Computed values

Task: estimate the r2SCAN+rVV10 result for Cs2ReCl5F (space group I4mm).
Answer: modulus of the Re atomic spin moment with SO coupling 1.31 Bohr magnetons

Q: What does r2SCAN give for U4TiO4Se4 (space group C2/m)?
A: The modulus of the Ti atomic spin moment with SO coupling is 0.74 Bohr magnetons and the spin contribution to the total magnetic moment with SOC is 11.53 μB per formula unit.

Task: estimate the r2SCAN result for SrBeUN3 (space group P2_1/m).
Answer: modulus of the U atomic spin moment with SO coupling 0.82 Bohr magnetons

Q: What does r2SCAN+U+rVV10 give for Tl2WCl6 (space group I4/mmm)?
A: The modulus of the W atomic spin moment with SO coupling is 1.20 Bohr magnetons.

Task: estimate the r2SCAN+rVV10 result for NaTl3Pa2Te6 (space group C2/m).
Answer: modulus of the Pa atomic spin moment with SO coupling 0.95 Bohr magnetons

Q: What does r2SCAN+rVV10 give for Na3EuI6 (space group C2)?
A: The modulus of the Eu atomic spin moment with SO coupling is 6.45 Bohr magnetons.

Q: What does r2SCAN+U+rVV10 give for Rb3Hg2NiCl9 (space group P-3m1)?
A: The modulus of the Ni atomic spin moment with SO coupling is 1.64 Bohr magnetons.

Task: estimate the r2SCAN result for Ni5Pt4 (space group C2/m).
Answer: modulus of the Ni atomic spin moment with SO coupling 0.90 Bohr magnetons, modulus of the Pt atomic spin moment with SO coupling 0.38 Bohr magnetons and spin contribution to the total magnetic moment with SOC 5.63 μB per formula unit

Q: What does r2SCAN give for Li2CeNpSe4 (space group P2/m)?
A: The modulus of the Ce atomic spin moment with SO coupling is 1.02 Bohr magnetons, the modulus of the Np atomic spin moment with SO coupling is 3.59 Bohr magnetons and the spin contribution to the total magnetic moment with SOC is 4.87 μB per formula unit.

Q: What does r2SCAN+rVV10 give for Li4Ba2InSb3 (space group P-4m2)?
A: The modulus of the In atomic spin moment with SO coupling is 0.15 Bohr magnetons and the spin contribution to the total magnetic moment with SOC is 0.99 μB per formula unit.

Task: estimate the r2SCAN+U result for Pu2Si2O7 (space group C2/m).
Answer: modulus of the Pu atomic spin moment with SO coupling 4.28 Bohr magnetons

Q: What does r2SCAN give for U2OsC2 (space group I4/mmm)?
A: The modulus of the U atomic spin moment with SO coupling is 0.78 Bohr magnetons.

Task: estimate the r2SCAN result for BiFeSe (space group P2_1/c).
Answer: modulus of the Fe atomic spin moment with SO coupling 2.77 Bohr magnetons

Q: What does r2SCAN give for Cs3Hg2F9 (space group P-3m1)?
A: The modulus of the Hg atomic spin moment with SO coupling is 0.23 Bohr magnetons.

Task: estimate the r2SCAN result for Co2TaIn (space group Fm-3m).
Answer: modulus of the Co atomic spin moment with SO coupling 1.20 Bohr magnetons and spin contribution to the total magnetic moment with SOC 2.00 μB per formula unit

Task: estimate the r2SCAN+U+rVV10 result for CsUVCl6 (space group P312).
Answer: modulus of the U atomic spin moment with SO coupling 2.52 Bohr magnetons, modulus of the V atomic spin moment with SO coupling 2.48 Bohr magnetons and spin contribution to the total magnetic moment with SOC 0.13 μB per formula unit

Q: What does r2SCAN give for CrMnPtZn (space group F-43m)?
A: The modulus of the Cr atomic spin moment with SO coupling is 3.20 Bohr magnetons, the modulus of the Mn atomic spin moment with SO coupling is 3.87 Bohr magnetons, the modulus of the Pt atomic spin moment with SO coupling is 0.23 Bohr magnetons and the spin contribution to the total magnetic moment with SOC is 0.81 μB per formula unit.

Q: What does r2SCAN give for GdAcV2O8 (space group I-4m2)?
A: The modulus of the Gd atomic spin moment with SO coupling is 6.88 Bohr magnetons and the spin contribution to the total magnetic moment with SOC is 6.97 μB per formula unit.

Q: What does r2SCAN+U give for Na2UNbO6 (space group P4mm)?
A: The modulus of the U atomic spin moment with SO coupling is 0.83 Bohr magnetons.

Q: What does r2SCAN give for NpPu3S4 (space group Pm-3m)?
A: The modulus of the Np atomic spin moment with SO coupling is 3.56 Bohr magnetons, the modulus of the Pu atomic spin moment with SO coupling is 4.82 Bohr magnetons and the spin contribution to the total magnetic moment with SOC is 20.39 μB per formula unit.

Q: What does r2SCAN give for V4WFe (space group P4/mmm)?
A: The modulus of the Fe atomic spin moment with SO coupling is 2.25 Bohr magnetons.

Q: What does r2SCAN give for Ba2RuIrO6 (space group R-3m)?
A: The modulus of the Ru atomic spin moment with SO coupling is 1.18 Bohr magnetons and the modulus of the O atomic spin moment with SO coupling is 0.10 Bohr magnetons.

Q: What does r2SCAN+U+rVV10 give for Mn3Sn5Cl16 (space group P1)?
A: The modulus of the Mn atomic spin moment with SO coupling is 4.48 Bohr magnetons.

Q: What does r2SCAN give for CsCm2Ti2NbO10 (space group Cm)?
A: The Cm spin moment magnitude (with SOC) is 6.28 Bohr magnetons.